Compound & Symmetry & System & Method & Remark & Result \\
\hline
intermetallic MgMn$_6$Sn$_6$ & P6/mmm & - & r2SCAN & - & density 7.14 g/cm³; energy above competing phases 25 meV/atom; cohesive energy 3.18 eV/atom; states at Fermi level 0.41 per eV per atom \\
zinc hafnium oxide Zn$_2$HfO$_4$ & P4$_3$22 & - & r2SCAN & - & bulk modulus 164 GPa \\
indium telluride In$_2$Te & P-3m1 & - & r2SCAN+rVV10 & - & volume 30.2 Å³/atom \\
CuAl2-type Ta$_2$Ni & I4/mcm & (001) slab, NSP calculation & r2SCAN & - & work function 4.33 eV \\
Th2Zn17-type Sm$_2$Fe$_{15}$Al$_2$ & - & - & r2SCAN & not an altermagnet & spin polarisation of a current along its best direction 0.00 %; largest altermagnetic splitting 0.00 eV; mean altermagnetic splitting 0.000 eV \\
magnesium mercury zinc sulfide Mg$_2$HgZnS$_4$ & I-42m & - & HSE06 & - & computed band gap 2.79 eV \\
K2NiF4-type Ba$_2$SnO$_4$ & - & - & r2SCAN+rVV10 & - & shear modulus 57 GPa; Young's modulus 147 GPa \\
cadmium phosphide CdP$_4$ & P2$_1$/c & - & r2SCAN & - & energy given off on taking up O2 6.29 eV per molecule; mass that the first step takes up as O2 40.6 % \\